formula & symmetry & case & method & remark & μ(P) at the nearest site to the fault plane [Bohr magnetons] & magnetic moment of P far from the fault [Bohr magnetons] \\
\hline
Ti & P63/mmc & P on Ti's site at the top of the slip by 1/3[-12-10] on (10-10) & DFT (r2SCAN) & this method probably overstates the magnetism & 0.03 & 0.00 \\